At the RPBE level, a (310)-oriented C5 Hf4 Zr1 surface (I4/m) (remark: on (310), C next to Hf, H to C) shows an energy of CH4's fragments side by side in RPBE of 1.10 eV.
According to RPBE, a (131)-oriented Ni1 Si3 Sm1 surface (Cmmm) (remark: on (131), C next to Ni and Sm, H to Ni, Si and Sm) has an energy of CH4's fragments side by side in RPBE of 0.75 eV.
At the RPBE level, a (110)-oriented Co1 Cu1 Sn2 Zr2 surface (I-42d) (remark: on (110), C next to Sn and Zr, H to Co and Zr) shows an energy of CH4's fragments side by side in RPBE of -0.45 eV.
According to RPBE, a (01-1)-oriented Ni7 Ta3 surface (P-1) (remark: on (01−1), next to Ni and Ta) has an energy of CH4's fragments side by side in RPBE of -0.52 eV.